Q: What does r²SCAN+rVV10 give for layered hexagonal (held flat) AlN with In on 16.7% of the cation sites and Y on 16.7% of the cation sites (stress-free, one quasi-random Al32In8Y8N48 cell) (remark: not checked against measurements)?
A: The energy above the wurtzite phase is 259.2 meV per formula unit.

Q: What does r²SCAN+rVV10 give for the W(110)/w-AlN(0001)/W(110) capacitor in short circuit (8 cation planes thick, bcc W strained to fit the film, abrupt single-domain model, polarized from bottom to top, with one N vacancy in the outermost layer at the bottom interface, one per 42 Å², neutral cell, planes counted from the interface that the polarization points away from) (remark: not checked against measurements)?
A: The layer-averaged cation Bader charge (cation layer 1) is 2.11 e, the layer-averaged cation Bader charge (cation layer 2) is 2.40 e, the layer-averaged cation Bader charge (cation layer 3) is 2.40 e, the layer-averaged cation Bader charge (cation layer 4) is 2.40 e, the layer-averaged cation Bader charge (cation layer 5) is 2.40 e and the layer-averaged cation Bader charge (cation layer 6) is 2.40 e.

Q: What does optB88-vdW on rev-vdW-DF2 geometries give for an ordered monolayer of the phosphonic acid C10H6F17O3P (R-PO(OH)2 → RPO3H* + H*, R = 1H,1H,2H,2H-perfluorodecyl, H* on a surface anion) on bare (10-10)-oriented AlN surface (Γ = 2.16 molecules nm⁻², 1/cell) (remark: not checked against measurements; protons moved, so the layer isn't quite the equation's product)?
A: The SAM formation energy per molecule vs the unfunctionalized surface and gas-phase precursor (negative if exothermic) is -7.80 eV.

Task: estimate the PBEsol result for cobalt [P63/mmc] (tensile loading in the [2-1-10] direction, uniaxial stress state).
Answer: total magnetization per 2-atom cell under 8.1% tensile strain 3.21 Bohr magnetons, total magnetization per 2-atom cell under 8.8% tensile strain 3.22 Bohr magnetons and total magnetization per 2-atom cell under 10% tensile strain 3.24 Bohr magnetons

Task: estimate the rev-vdW-DF2//r²SCAN+rVV10 result for H2 adsorbed on bare rutile-phase SnO2(110) (intact molecule, surface coverage 0.78 nm^-2) (remark: depends on the slab's thickness; at best metastable, as a reacted form is lower in r2SCAN+rVV10).
Answer: Ead (negative values indicate attraction to the surface) -0.17 eV

Q: What does PBEsol ΔSCF on r²SCAN geometries give for the Cu_{Ga}–Sn_{Ga} complex in zinc-blende gallium arsenide (charge -1, atom: Cu with 4 As at 2.35 Å, part of the defect) (remark: such values missed their lab check, which had only other elements; one k-point can split like atoms by about 0.3 eV)?
A: The Cu 2p binding energy minus that of copper substituting for gallium in charge state -2 is 0.30 eV.

Q: What does r2SCAN give for Co diffusing by the vacancy mechanism in zirconium disilicide [Cmcm] (replacing Si, paired with a vacancy on the Si sublattice, axis lengths c < a < b)?
A: The net atomic charge of Co from Bader analysis, lowest-energy state is -1.24 e, the local magnetic moment on Co in the most stable configuration is 0 Bohr magnetons, the ground-state relaxation volume is -1.7 Å3 and the d_min(Co-Si) in the lowest-energy configuration is 2.20 angstrom.

Q: What does r2SCAN give for Ag at the coincidence heterointerface of Rh(111) on Si-terminated 3C-SiC(111) (substituting for Rh 1.0 Å from the interface plane, one solute atom per 0.75 nm², matched at 4:3 surface cells, rotated by 30°, SiC strained by 0.7% and 0.7%) (remark: not checked against measurements; an idealized interface, with no sites tried inside the SiC)?
A: The energy of the segregated solute minus that of the solute on a substitutional site in bulk Rh is -0.37 eV.

Task: estimate the RPBE result for hafnium [P63/mmc] (pure shear stress on the (10-10) plane in the [-12-10] direction).
Answer: shear force per unit deformed area at 12.2% shear strain 4.06 GPa and shear force per unit deformed area at 14% shear strain 3.63 GPa

Q: What does RPBE give for a near-interface Ga dangling bond backed by three N, SiO2 on the polar faces of GaN (0.7 Å into the GaN from interface 1, the Ga face, (0001), of GaN against SiO2, total charge 0, reaction: Ga• + H2S → Ga-SH + H) (remark: one path at one site in one model; the released atom ends up bonded, not free; not checked against measurements)?
A: The ΔE_rxn is 0.65 eV.

Q: What does RPBE//r²SCAN+rVV10 give for the etch step (*Ge)SiHCl2 + H2O(g) → *GeH + SiHCl2(OH)(g) (H2O breaking the last Si-Ge back bond) on Ge(111), with one H on each top Ge atom (1.25 nm² cell) (remark: not checked against measurements)?
A: The ΔE_ads prior to reaction (< 0 when bound) is 0.05 eV, the ΣE(isolated products) − ΣE(isolated reactants) is -0.87 eV, the relative energy of the adsorbed product state (separated reactants = 0) is -0.64 eV and the energy required to desorb the volatile reaction product is -0.23 eV.

Q: What does r²SCAN on HSE06 geometries give for the N_{O}–V_{Al} complex in theta-alumina (charge state +1, S = 1/2, at the Al site coordinated by 4 O (mean bond length 1.77 Å) and the O site coordinated by 3 Al (mean bond length 1.83 Å), approximately C1 symmetry)?
A: The integrated spin density summed over all Al sites is 0.03 electrons, the integrated spin density summed over all N sites is 0.72 electrons and the integrated spin density summed over all O sites is 0.25 electrons.